Computed values

crystal & symmetry & case & functional & remark & result \\
\hline
hexagonal Zr2AgAuZn2 intermetallic & P-6m2, #187 & at p = 5 GPa & r²SCAN & - & lowest optical phonon at the zone centre (negative if imaginary) 86.85 cm⁻¹ \\
monoclinic LaHf2Cd3In6 intermetallic & C2/m, #12 & - & GGA-PBEsol & - & formation energy -0.24 eV per atom \\
monoclinic Ba2CaMgC4O12 & Pm, #6 & - & r²SCAN & - & volume 12.7 Å³ per atom \\
CsCl-type RhIn & - & (110) in-plane biaxial strain of +1.6%, no out-of-plane cell relaxation & HSE06 & - & calculated band gap 0.00 eV \\
tetragonal YNi2Al intermetallic & P4/mmm, #123 & - & r2SCAN+rVV10 & - & density of states within about 0.2 eV of the Fermi level 0.580 states/eV per atom; mean Fermi velocity 4.831 10⁵ m/s \\
monoclinic Ca6SeTe5 & C2/m, #12 & - & r²SCAN & doubtful & mean electron effective mass 0.37 electron masses \\
TiP-type HfP & - & - & MS-B86bl & - & density of states within about 0.2 eV of the Fermi level 0.246 states/eV per atom \\
Sn5Si7 & Cm & - & GGA-PBEsol & - & formation energy 0.22 eV per atom \\
rhombohedral YScSe2 (yttrium scandium selenide) & R-3m, #166 & - & HISS & - & density of states within about 0.2 eV of the Fermi level 0.451 states/eV per atom; mean Fermi velocity 7.446 10⁵ m/s \\
rhombohedral Cd4SSeTe2 & R3m, #160 & - & PET-OMat-S (machine-learned potential) & - & bulk modulus 40 GPa \\
cubic Sr2RuAlO6 (strontium ruthenium aluminum oxide) & Fm-3m, #225 & - & LDA (VWN) & not the ground state & net magnetic moment 0.16 μB per atom \\
I2BrF & C2/m & - & PBEsol+D3 & doubtful: it relaxed to a cell whose proportions differ from the given one's by over 8% & volume 28.5 Å³ per atom \\